Calculated properties

When a surface O atom (bonded to Si, and to Si of the adsorbate; accepting an H bond from O; 0.1 Å above the adsorbate-free surface's top heavy atom) beside the adsorbed product of the step O-SiH(NMe2)2* + O3 → O-Si(NMe2)2(OOOH)* (earlier: SiH(NMe2)3 binds at O-H and loses NMe2 as HNMe2) on α-cristobalite SiO<sub>2</sub>(101) surface with 4.9 single silanol groups per nm² (adsorbate coverage of 0.61 per nm²) is calculated with r²SCAN on r²SCAN+rVV10 geometries (remark: the product may have lower forms), the ground-state Bader charge of O is -1.62 e and the Q<sub>Bader</sub> of O (final state, incl. core-hole charge) is -0.91 e.

When the band of the Si-N stretch of NH bonded to Hf and Si (mixed with the Si-N stretch of NH2 bonded to Si; one mode per cell) at the reacting site after the step N-H* + HfCl4 → N-HfCl3* + HCl on NH<sub>2</sub>/NH-terminated β-Si<sub>3</sub>N<sub>4</sub>(10-10) (4.5 NH<sub>2</sub> nm⁻², 4.5 NH nm⁻²) (lateral cell size 1.3 nm²) is calculated with r²SCAN+rVV10 (remark: such values missed their lab check in r2SCAN+rVV10; the product may have lower forms), the band position (harmonic approximation) is 885 cm⁻¹.

We ran r²SCAN on the Rh<sub>N</sub> defect in Ti<sub>2</sub>N (dititanium nitride) (P4<sub>2</sub>/mnm, #136) (element-rich limits at μ<sub>i</sub> = μ<sub>i</sub>(pure element) or where a vacancy formation energy reaches zero, other compounds neglected) (remark: not checked against measurements) and found that its dissolution energy of Rh from bulk Rh (Ti-rich) is 2.43 eV and its dissolution energy of Rh from bulk Rh (N-rich) is 6.83 eV.

We ran LAK on r²SCAN geometries on an H atom (neighbours Ga at 1.68 Å (which has 2 O), Ga at 1.90 Å (4 O); nearest O at 2.32 and 2.45 Å) at an O vacancy with one H 2.4 Å away (charge -1; as H on metal; the missing O was bonded to 4 Ga; the metals nearest to the vacant site are Ga at 1.2 Å, Ga at 1.5 Å, Ga at 3.2 Å, Ga at 3.4 Å and Ga at 3.4 Å) in Ga<sub>2</sub>O<sub>3</sub> with an amorphous structure (remark: such values missed their lab check, which had only other elements; a learned potential made the glass; metals trap two of the electrons) and found that its ²H quadrupolar coupling constant (C_Q) is 0.064 MHz and its EFG asymmetry parameter η is 0.26.